{"formula": "Ag2CuPt3", "sg": "P-3m1", "case": "+2% strain along the [11-20] axis, no transverse cell relaxation", "xc": "EAM (force field)", "strain energy per atom [meV/atom]": 5.653, "σ (uniaxial, tension positive) [GPa]": 5.993}
{"formula": "FePtCu2", "sg": "P4mm", "case": "on the lattice of FeNiCu2", "xc": "DFT (r2SCAN)", "magnetic moment per atom [μB per atom]": 0.76}
{"formula": "stannite copper cadmium germanium sulfide", "xc": "DFT (r2SCAN)", "bulk elastic modulus [GPa]": 77}
{"formula": "HfO6Ti2", "sg": "C2", "xc": "DFT (r2SCAN)", "max. Γ phonon freq. (computed cell) [1/cm]": 815.3, "mixing enthalpy with respect to C2/m HfO2 and C2/m TiO2 [meV/atom]": 20.47}
{"formula": "RuZn3", "sg": "Pmmm", "xc": "rSCAN", "mean density of states in a window of roughly ±0.2 eV centred on EF [states/eV per atom]": 0.656, "mean Fermi speed [10⁵ m/s]": 4.323}
{"formula": "AgNb2Ru", "sg": "P4/mmm", "xc": "DFT-LDA", "atomic volume [Å3/atom]": 15.8}
{"formula": "AgCoInPd", "sg": "Pmmm", "case": "[001], [010] shear strain component = +1.5%", "xc": "DFT (PBEsol)", "remark": "doubtful: it relaxed to a cell whose proportions differ from the given one's by over 8%", "magnetic moment per atom [μB per atom]": 0.26}
{"formula": "PtS6Se2Sn3", "sg": "P3m1", "xc": "r2SCAN+rVV10", "remark": "without LO-TO splitting", "maximum zone-center phonon frequency (no LO-TO splitting) [1/cm]": 359}